- Be2Ge2PBi2As (space group P1): r2SCAN meta-GGA (remark: doubtful: the gap is so narrow that the bands may be inverted) hole mass (harmonic mean over directions) 0.108 m_e
- CuCNTe (space group R3m): evGW0@r²SCAN calculated smallest direct gap 2.660 eV